First-principles data

UCo4Ga (space group F-43m, no. 216) by PET-OMat-S (machine-learned potential) → formation energy -0.20 eV per atom
PaRu2In (space group Fm-3m, no. 225) by PET-MAD-S 1.6 (machine-learned potential) → formation energy -0.55 eV per atom
Pb2MgZnSe4 (space group Pmmm) by SevenNet-0 (machine-learned potential) → formation energy -0.56 eV per atom
Ga6AlAsSb6 (space group Imm2, no. 44) by r2SCAN meta-GGA → formation energy -0.27 eV per atom
SrCu2GeS4 (space group P3221, no. 154) by DFT (PBEsol) → formation energy -0.84 eV per atom
AlGaN2 (space group R-3m) by RPA@r2SCAN → formation energy -0.78 eV per atom
rock-salt GeSe (space group Fm-3m, no. 225) by rev-vdW-DF2 → formation energy -0.25 eV per atom [expt.: GeSe (Pnma): formation enthalpy = -50.3 kJ/mol, or -0.26066 eV/atom (298.15 K)]
ScTiZr6 (space group P-6m2) by BEEF-vdW → formation energy 0.00 eV per atom
B3AlNP3 (space group Amm2, no. 38) by r2SCAN meta-GGA → formation energy -0.52 eV per atom
As4Te3 (space group R-3m, no. 166) by SevenNet-l3i5 (machine-learned potential) → formation energy 0.02 eV per atom
Sc4GaC2Bi (space group P-6m2, no. 187) by DFT-LDA → formation energy -0.70 eV per atom
InAlN2 (space group P3m1) by DFT-LDA → formation energy -0.87 eV per atom
Ti4IrRh3As4 (space group P-43m, no. 215) by DFT (PBEsol) → formation energy -0.89 eV per atom
Ti4Mn3Ru (space group Pmmm, no. 47) by MS-PBEl → formation energy -0.39 eV per atom
Ni3Au2CuSn2 (space group Pm) by WC (remark: doubtful: it includes the strain energy of another functional's geometry) → formation energy 0.02 eV per atom
MgSc2Rh (space group P4/mmm, no. 123) by PET-OMat-S (machine-learned potential) → formation energy -0.52 eV per atom
Nb3MoAl2B2 (space group P3m1, no. 156) by r2SCAN meta-GGA → formation energy -0.44 eV per atom
SnGe4C (space group P3m1, no. 156) by DFT (PBEsol) → formation energy 0.53 eV per atom
Si6H18F2N2Pd (space group C2/m, no. 12) by mBEEF (remark: doubtful: it includes the strain energy of another functional's geometry) → formation energy -0.24 eV per atom
Cs3Au2I (space group C2/m, no. 12), C2/m order by DFT (PBEsol) → formation energy -0.65 eV per atom
ScRuIn5 (space group P4/mmm, no. 123) by PET-OMat-S (machine-learned potential) → formation energy -0.21 eV per atom
C4H4GaI3N2 (space group P-1, no. 2) by PET-MAD-S 1.6+D3(BJ) (machine-learned potential) → formation energy -0.26 eV per atom
Ga4In3N7 (space group R3m) by r2SCAN meta-GGA → formation energy 0.00 eV per atom
V6PdPt (space group Pm-3) by DFT (PBEsol) → formation energy -0.31 eV per atom